First-principles data

According to r2SCAN meta-GGA, a neutral O interstitial in NiAs-type MgTe (P63/mmc) (48-atom cell, Mg-rich) has an energy of formation of -1.6 eV.